r2SCAN gives the (130) face of ScNi3Cu2 (Cmmm, #65) (without spin polarization) a work function Φ of 4.47 eV. r2SCAN gives P3N3F6 (Pnma, #62) a G of 4 GPa and a Young's modulus of 11 GPa. r2SCAN gives CsHf2N3 (R-3m, #166) a formation energy per atom of -1.42 eV atom⁻¹. r2SCAN gives Hg2Mn2O7 (Fd-3m, #227) a crystallographic density Dx of 8.53 g/cc, an energy above the lowest-energy combination of other phases of 107 meV per atom, a cohesion energy of 3.62 eV atom⁻¹ and a DOS at EF of 0.35 per eV per atom. PBEsol predicts that Hf3Sn2C2 (P-3m1, #164) has a G of 87 GPa and a Young's modulus of 216 GPa. r2SCAN+rVV10 predicts that Sb2TeSe2 (R3m, #160) has a total magnetic moment per atom of 0.00 Bohr magnetons per atom. r2SCAN predicts that Mg17Si12 (I-43m, #217) has a crystallographic density Dx of 2.35 g/cc, an energy above the lowest-energy combination of other phases of 322 meV per atom, a cohesion energy of 2.79 eV atom⁻¹ and a DOS at EF of 0.38 per eV per atom. r2SCAN gives the (301) face of Ni4Cu4Al (I4/mmm, #139) a r2SCAN molecular adsorption energy of H2O of -0.48 eV.